Computed values

| formula | symmetry | system | theory | result |
|---|---|---|---|---|
| ZrRuRhAl | P4/nmm, No. 129 | - | r2SCAN | rigidity modulus 98 GPa; Young's modulus E 254 GPa |
| HgBeTe2 | I-42d | - | HSE06 with spin-orbit coupling, on the junction's k-mesh | calculated bandgap of the junction crystal including SOC 1.53 eV |
| LaRh3O6 | Pnma, No. 62 | - | r2SCAN | rigidity modulus 70 GPa; Young's modulus E 188 GPa |
| LuHfPt2Sn2 | I-42d, No. 122 | - | Meep, on r2SCAN | image contrast of the mask's dense lines 94.1 %; mask-induced best-focus difference between two pitches 6.2 nm |
| (201)-oriented NaY2Mg2AsS4 surface | C2/m, No. 12 | - | r2SCAN | surface energy 0.58 J m-2 |
| Ba(IO3)2 | Pbcn, No. 60 | - | r2SCAN+rVV10 | atomic volume 16.4 Å³ per atom |
| TiWO4 | Cmmm, No. 65 | - | r2SCAN+rVV10 | bulk modulus B0 267 GPa |
| Ti3Al7C2 | P-3m1, No. 164 | - | r2SCAN | room-temperature resistivity 14.0 μΩ-cm |
| LuY2Ga3O9 | P63cm, No. 185 | - | r2SCAN | rigidity modulus 83 GPa; Young's modulus E 215 GPa |
| CaIrSi3 | I4mm, No. 107 | spin-orbit: if heavy | Eliashberg theory (on r2SCAN's linear response, with PBEsol's spin-orbit correction) | coherence length ξ of the defect-free superconductor from r2SCAN, with any correction for spin-orbit interaction 133 nm; relative spread of the superconducting gap over the Fermi surface (r2SCAN, with any SOC correction) 40 %; λ⟨ω²⟩ (r2SCAN, with any SOC correction) 414 meV² |
| Pd6TeO8 | Fm-3m, No. 225 | - | r2SCAN+rVV10 | atomic volume 14.6 Å³ per atom |
| ZnGa2SnN4 | Pc, No. 7 | - | r2SCANh | magnetic moment 0.00 μB/atom |
| B5PS | P63mc, No. 186 | - | r2SCAN | ρ 2.62 g/cm3; energy relative to the most stable decomposition products 85 meV per atom; cohesion energy 5.63 eV atom⁻¹ |
| Cs5SnP3 | P21/c | temperature: 300 | Boltzmann equation in PBEsol | mean κL at 300 K (BTE, PBEsol) 0.20 W/(m K); smallest principal value of the PBEsol BTE lattice thermal conductivity tensor at 300 K 0.18 W/(m K); PBEsol-BTE phonon thermal conductivity anisotropy factor (maximum/minimum) at T = 300 K 1.21; phonon ⟨Γ/ω⟩ at 300 K (PBEsol, BTE) 7.73 %; interband tunnelling share of κ_lat at 300 K (Boltzmann equation, PBEsol functional) 66.61 % |
| Sr3Ca6Sn2GeS12 | Pmm2, No. 25 | - | AMSET (on r2SCAN's bands) | electron drift mobility in the photodiode 54.2 cm²/Vs; hole drift mobility in the photodiode 55.3 cm²/Vs |
| (113)-oriented LiCaZn3Al4 surface | P4/mmm, No. 123 | - | PBEsol | surface energy 0.97 J m-2 |
| V2CO | R-3m | - | r2SCAN | ρ 5.82 g/cm3; energy relative to the most stable decomposition products 151 meV per atom; cohesion energy 6.28 eV atom⁻¹ |
| Y4Sb3O12(AsO4) | C2, No. 5 | - | r2SCAN | magnetic moment 0.00 μB/atom |
| Au3TaTe4 | P-43m, No. 215 | temperature: 600, bands: hse06, carriers: electrons, doping: 19 | strained cells' levels (r2SCAN, without spin-orbit coupling) | electron deformation potential 0.9 eV |
| half-Heusler MnIrSb | F-43m, No. 216 | - | r2SCAN | rigidity modulus 45 GPa; Young's modulus E 123 GPa |
| MoO3 | P-62m, No. 189 | gap: G0W0 | the Bethe-Salpeter equation (on r2SCAN's bands) | BSE-calculated electron–hole binding energy of the lowest-lying spin-singlet exciton 0.547 eV; energy separation from S1 to the first bright excitonic state 189 meV; energy of the first non-dark singlet exciton relative to the lowest singlet 189 meV; total oscillator strength per unit volume of the lowest-energy bright exciton 0.62 per nm³; polarization-maximized oscillator strength of the lowest bright excitonic transition 1.9 per nm³; ΔEST 326.8 meV |
| Hf3GeN | Cmcm, No. 63 | - | r2SCAN | E_form -1.22 eV atom⁻¹ |
| (01-12)-oriented CdZn3B6O13 surface | R3m, No. 160 | - | r2SCAN | surface energy 1.27 J m-2 |
| Li3BeGeP3 | Cm, No. 8 | - | TASK | calculated offset of the lowest direct gap above the band gap from the TASK meta-GGA 0.00 eV |